At the PBE0-D3(BJ)//ωB97X-D3(BJ) level, gas-phase H⁺ formation via e⁻ + SiH$_2$=NH → H⁺ + SiH$_2$N + 2e⁻ (parent molecule: silanimine) (remark: not checked against measurements) shows a thermodynamic energy threshold E$_{thr}$ at 0 K of 18.14 eV.

At the r2SCAN-D4//ωB97X-D3(BJ) level, electron-impact ion-pair formation from gas-phase WCl$_5$(C$_2$H$_4$) producing WCl$_5$⁻ and C$_2$H$_4$⁺ (remark: not checked against measurements) shows a thermodynamic energy threshold E$_{thr}$ at 0 K of 7.38 eV.

According to PBE0-D3(BJ)//ωB97X-D3(BJ), dissociative electron attachment to gas-phase POI yielding PI⁻ + O (remark: not checked against measurements) has a thermodynamic energy threshold E$_{thr}$ at 0 K of 4.67 eV.

According to r2SCAN-D4//ωB97X-D3(BJ), the gas-phase dissociative ionization e⁻ + Ru(cod)(CO) → Ru(CO) + cod⁺ + 2 e⁻ (cod: 1,5-cyclooctadiene) (remark: not checked against measurements) has a thermodynamic energy threshold E$_{thr}$ at 0 K of 11.16 eV.

According to B2GP-PLYP-D3(BJ)//ωB97X-D3(BJ), the gas-phase dissociative electron attachment e⁻ + BH2Et → BHEt + H⁻ (remark: not checked against measurements) has a thermodynamic energy threshold E$_{thr}$ at 0 K of 3.85 eV.

At the B2GP-PLYP-D3(BJ)//ωB97X-D3(BJ) level, the gas-phase dissociative ionization e⁻ + ScCl3(NCMe) → ScCl3⁺ + MeCN + 2 e⁻ (NCMe: acetonitrile) (remark: not checked against measurements) shows a thermodynamic energy threshold E$_{thr}$ at 0 K of 12.41 eV.

According to CCSD(T)//ωB97X-D3(BJ), the gas-phase dissociative ionization e⁻ + AlCl(OiPr) → AlCl + OiPr⁺ (rearranged) + 2 e⁻ (remark: not checked against measurements) has a thermodynamic energy threshold E$_{thr}$ at 0 K of 8.58 eV.

At the r2SCAN-D4//ωB97X-D3(BJ) level, dissociative electron attachment to gas-phase BHCl$_2$ yielding BCl$_2$⁻ + H (remark: not checked against measurements) shows a thermodynamic energy threshold E$_{thr}$ at 0 K of 3.12 eV.

According to CCSD(T)//ωB97X-D3(BJ), the gas-phase dissociative electron attachment e⁻ + TeMe(NCO) → Te(NCO) + CH3⁻ (remark: not checked against measurements) has a thermodynamic energy threshold E$_{thr}$ at 0 K of 2.18 eV.

According to PBE0-D3(BJ)//ωB97X-D3(BJ), the gas-phase dissociative ionization e⁻ + CoEt(CO)3 → Co(CO)3⁺ + C2H5 + 2 e⁻ (remark: not checked against measurements; the double hybrid and the other functionals disagree) has a thermodynamic energy threshold E$_{thr}$ at 0 K of 8.86 eV.

According to ωB97M-V//ωB97X-D3(BJ), fragmentation of a free AgBr molecule into Ag⁺ + Br⁻ by inelastic electron scattering (remark: not checked against measurements) has a thermodynamic energy threshold E$_{thr}$ at 0 K of 6.90 eV.

According to ωB97M-V//ωB97X-D3(BJ), the gas-phase ion-pair formation e⁻ + Si(NMe2)3(NEtMe) → Si(NMe2)2(NEtMe)⁺ + NMe2⁻ + e⁻ (remark: not checked against measurements) has a thermodynamic energy threshold E$_{thr}$ at 0 K of 8.61 eV.

According to CCSD(T)//ωB97X-D3(BJ), the gas-phase ion-pair formation e⁻ + AsMe2 → AsMe⁺ + CH3⁻ + e⁻ (remark: not checked against measurements) has a thermodynamic energy threshold E$_{thr}$ at 0 K of 11.04 eV.

According to ωB97M-V//ωB97X-D3(BJ), the gas-phase dissociative ionization e⁻ + RuOBr → RuBr⁺ + O + 2 e⁻ (remark: not checked against measurements; a ground state's spin is unsure) has a thermodynamic energy threshold E$_{thr}$ at 0 K of 12.55 eV.

According to ωB97M-V//ωB97X-D3(BJ), the dissociation of an isolated Si(O)HBr molecule into SiHBr and O⁻ upon capture of a free electron (remark: not checked against measurements) has a thermodynamic energy threshold E$_{thr}$ at 0 K of 4.44 eV.

At the B2GP-PLYP-D3(BJ)//ωB97X-D3(BJ) level, the gas-phase dissociative ionization e⁻ + SiF2(NEtMe) → SiF(NEtMe)⁺ + F + 2 e⁻ (remark: not checked against measurements) shows a thermodynamic energy threshold E$_{thr}$ at 0 K of 13.16 eV.

At the PBE0-D3(BJ)//ωB97X-D3(BJ) level, the gas-phase dissociative electron attachment e⁻ + Zn(iPr)2 → Zn(iPr)⁻ + iPr (remark: not checked against measurements) shows a thermodynamic energy threshold E$_{thr}$ at 0 K of 1.63 eV.

According to ωB97M-V//ωB97X-D3(BJ), the gas-phase dissociative electron attachment e⁻ + Si(NMe2)(OH) → Si(OH) + NMe2⁻ (remark: not checked against measurements) has a thermodynamic energy threshold E$_{thr}$ at 0 K of 3.58 eV.

At the ωB97M-V//ωB97X-D3(BJ) level, the gas-phase dissociative ionization e⁻ + Ru(C6H6)(cod) → Ru(cod)⁺ + C6H6 + 2 e⁻ (cod: 1,5-cyclooctadiene) (remark: not checked against measurements) shows a thermodynamic energy threshold E$_{thr}$ at 0 K of 8.58 eV.

According to B2GP-PLYP-D3(BJ)//ωB97X-D3(BJ), the loss of F⁻ from IrFCl3 on gas-phase electron attachment to leave neutral IrCl3 (remark: not checked against measurements) has a thermodynamic energy threshold E$_{thr}$ at 0 K of -0.24 eV.

According to r2SCAN-D4//ωB97X-D3(BJ), the gas-phase ion-pair formation e⁻ + CF3CF2CH3 → C2F5⁻ + CH3⁺ + e⁻ (parent molecule: 1,1,1,2,2-pentafluoropropane) (remark: not checked against measurements) has a thermodynamic energy threshold E$_{thr}$ at 0 K of 12.39 eV.

According to r2SCAN-D4//ωB97X-D3(BJ), dissociative electron attachment to gas-phase TeF$_6$ yielding TeF$_5$⁻ + F (remark: not checked against measurements) has a thermodynamic energy threshold E$_{thr}$ at 0 K of -0.87 eV.

At the B2GP-PLYP-D3(BJ)//ωB97X-D3(BJ) level, the gas-phase ion-pair formation e⁻ + SiH(OEt) → SiH⁻ + OEt⁺ (rearranged) + e⁻ (remark: not checked against measurements) shows a thermodynamic energy threshold E$_{thr}$ at 0 K of 9.78 eV.

At the CCSD(T)//ωB97X-D3(BJ) level, the gas-phase EI fragmentation pathway SiHCl$_2$ + e⁻ → SiCl$_2$ + H⁺ + 2e⁻ (remark: not checked against measurements) shows a thermodynamic energy threshold E$_{thr}$ at 0 K of 15.58 eV.